## outward diffusion of C at the Si-terminated IrSi(011) surface, axes b < a < c, 1.3 C atoms/nm², from its most stable site up to 2.15 Å deep to that on the surface
rev-vdW-DF2 results
remark: not checked against measurements; a whole plane shifted sideways, so it may depend on the slab's size
overall barrier (without zero-point energy): 0.79 eV
zero-point correction to the barrier: -0.04 eV
rate prefactor (300 °C): 8.5e+12 s⁻¹

## inward migration of atomic oxygen at the (100) surface of rhodium, adsorbed oxygen at 10.4 atoms per nm² (6 per cell), only the most loosely bound atom below the surface, moving from its most favorable site at most 2.15 Å deep to the most favorable one between 2.15 and 4.3 Å deep
rev-vdW-DF2 results
remark: not checked against measurements; the layer reconstructs the surface, and other reconstructions may be lower
overall barrier (without zero-point energy): 2.48 eV
zero-point correction to the barrier: -0.03 eV
rate prefactor (300 °C): 8e+12 s⁻¹

## F in-diffusion at Si-terminated CoSi2(111), adsorbed fluorine at 4.0 atoms per nm² (2 per cell), only the most loosely bound atom below the surface, moving from its most favorable site at most 2.58 Å deep to the most favorable one between 2.58 and 5.16 Å deep
rev-vdW-DF2 results
remark: not checked against measurements; the thin clean slab is slightly more stable with its upper planes slid; metastable, as a structure with a displaced host atom lies lower; a whole plane shifted sideways, so it may depend on the slab's size; a lower minimum on the outer side makes the barrier from there higher; the saddle leads to a state with a displaced host atom
overall barrier (without zero-point energy): 0.61 eV
zero-point correction to the barrier: -0.01 eV
rate prefactor (300 °C): 3.9e+12 s⁻¹

## outward migration of nitrogen at Ru(0001), weakest-bound of 3 N adatoms per supercell (5.2 atoms/nm²), from its preferred site 2.15 to 4.3 Å below the surface to its preferred subsurface site in the top 2.15 Å, others still adsorbed
RPBE on rescaled rev-vdW-DF2 geometries results
remark: not checked against measurements
overall barrier (without zero-point energy): 1.20 eV

## alpha-cristobalite SiO2 (101) surface, single silanol coverage 4.9 /nm², reaction O-SiH2I* + OH → O-SiH2(OH)* + I (ligand's substitution by a radical; following O-H* + SiH2I2 → O-SiH2I* + HI; the grafted Si is bonded to one O of the surface), 1.63 nm² supercell
HSE06-D3(BJ)//r²SCAN+rVV10 results
remark: not checked against measurements; no saddle was found
overall barrier (largest rise from any state to a later one, desorption included): 0.26 eV

## diffusion of subsurface C toward the Al/Sc-terminated Al3Sc(111) surface, 1.1 C atoms/nm², from the lowest-energy site at a depth of 2.15–4.3 Å to the lowest-energy site within 2.15 Å below the surface
RPBE on rescaled rev-vdW-DF2 geometries results
remark: not checked against measurements; run without spin, though it may be magnetic
overall barrier (without zero-point energy): 1.65 eV

## OH-covered bixbyite In2O3(111), bridging OH site density 3.4 per nm², reaction OH* + CF3COOH → O2CCF3* + H2O (surface group's replacement), 1.78 nm² supercell
ωB97M-V//r²SCAN+rVV10 results
remark: not checked against measurements; no saddle was found; the product isn't quite the equation's
overall barrier (largest rise from any state to a later one, desorption included): 0.94 eV

## inward migration of atomic hydrogen at the (110) surface of tungsten, H_ads → H_sub for the weakest-bound of 9 adatoms per cell (15.8 atoms nm⁻²), minimum-energy sites, subsurface site taken within the first 2.15 Å, coadsorbates staying on the surface
r²SCAN+rVV10 on rescaled rev-vdW-DF2 geometries results
remark: not checked against measurements; the saddle leads to a state with another adatom moved
overall barrier (without zero-point energy): 1.30 eV

## Si0.5Ge0.5(100)-(2×1), with one F on each dimer atom, etch step (*Ge)(*GeF)(*Si)SiF → the surface without it + SiF2(g) (SiF2 leaving, with its neighbour's F), at a site where one Si atom starts bonded to F at 1.59, Si at 2.36, Ge at 2.39, Ge at 2.47 Å, 1.22 nm² cell
RPBE//r²SCAN+rVV10 results
remark: r2SCAN+rVV10 missed its lab check on barriers; for the first to leave a perfect terrace; one random arrangement of the alloy; other bonds change too; the products lie above the transition state; the saddle covers only part of the step; the saddle may be that of another motion
overall barrier (largest rise from any state to a later one, desorption included): 2.36 eV

## hydroxylated hexagonal La2O3(0001), with 10.0 OH per nm², reaction O-H* + Ta(NtBu)(NEt2)3 → O-Ta(NtBu)(NEt2)2* + HNEt2 (first ligand exchange), 1.20 nm² cell
ωB97M-V//r²SCAN+rVV10 results
remark: r2SCAN+rVV10 missed its lab check on barriers; crowded by its periodic images; includes a rearrangement after desorption
overall barrier (largest rise from any state to a later one, desorption included): 0.47 eV

## fluorinated α-Al2O3(0001), with 15.3 F per nm², ligand transfer F* + AlCl(CH3)2 → CH3* + AlFCl(CH3), which hands CH3 to a top Al atom (originally bonded to 3 O and 3 F), 1.37 nm² cell
ωB97M-V//r²SCAN+rVV10 results
remark: r2SCAN+rVV10 missed its lab check on barriers; a surface atom is also pulled from its site; the product has a lower form
overall barrier (largest rise from any state to a later one, desorption included): 2.63 eV

## hydroxylated m-ZrO2(001) with 7.5 bridging OH groups per nm², reaction O-H* + Hf(NMe2)4 → O-Hf(NMe2)3* + HNMe2 (first ligand exchange), 1.07 nm² supercell
RPBE//r²SCAN+rVV10 results
remark: r2SCAN+rVV10 missed its lab check on barriers; no saddle was found; the barrier from the intact adsorbed state is unknown
overall barrier (largest rise from any state to a later one, desorption included): 0.50 eV